Formula & Space group & System & Method & ΔHf [eV atom⁻¹] \\
\hline
BaCeN2 & P63/mmc & - & HSE06 & -1.02 \\
Mn2Pd3S6 & No. 164 & - & r2SCAN & -0.60 \\
Cs3Ag3As2 & No. 166 & - & r²SCAN+rVV10 & -0.44 \\
Nb7Ge & No. 11 & - & r2SCAN & -0.18 \\
Zr2Nb3Fe7 & No. 164 & - & r2SCAN & -0.03 \\
Y2IrSe5 & No. 55 & - & r²SCAN+rVV10 & -1.42 \\
Co2IrB & Pnma & - & r2SCAN & -0.13 \\
CaY2HfSe6 & No. 12 & - & r2SCAN & -1.97 \\
Sc2Ti3IrO12 & No. 150 & - & r²SCAN+U & -2.90 \\
Li2Nb3O3 & No. 166 & - & r2SCAN & -1.82 \\
Zr2SnO6 & No. 2 & - & r²SCAN+rVV10 & -3.13 \\
In2MoO3 & No. 6 & - & r2SCAN & -1.28 \\
ordered In0.6Ga0.4Sb & No. 36 & - & r²SCAN+rVV10 & -0.19 \\
CsBiMn4Te3 & No. 38 & - & HSE06 & -0.71 \\
InNbF8 & No. 60 & - & r²SCAN+rVV10 & -3.15 \\
CsBaBi & P-62m & - & r²SCAN+rVV10 & -0.85 \\
KWN2 & No. 122 & - & r2SCAN & -0.53 \\
Ca5Ni16H19 & No. 123 & - & r2SCAN & -0.32 \\
ZnFeO2 & No. 33 & - & r²SCANh & -1.52 \\
CaMn2As2 & No. 139 & - & r2SCAN & -0.83 \\
Ca2ScAsS2 & No. 139 & - & r²SCAN+rVV10 & -2.13 \\
Sc4RuIrCuCd & P4/mmm & - & r²SCAN+rVV10 & -0.58 \\
CsPbVSe4 & No. 62 & - & r²SCAN+rVV10 & -0.94 \\
RuOs2O6 & No. 136 & - & r2SCAN & -1.12 \\
V3Fe5Zn2 & Cmmm & - & r2SCAN & -0.04 \\
Ba2TiSiP4 & No. 22 & - & r2SCAN & -0.95 \\
K2Cu2TiTe4 & No. 132 & - & r2SCAN & -0.83 \\
Ti3CrC & No. 123 & - & r2SCAN & -0.31 \\
GaNbO3 & No. 4 & nonmagnetic calculation & r2SCAN & -2.36 \\
AgZn2InSe4 & No. 156 & - & r²SCAN+rVV10 & -0.63 \\
Sc2Te2Se & No. 151 & - & r²SCAN+rVV10 & -1.60 \\
Ta4Ge & No. 5 & - & r2SCAN & -0.20 \\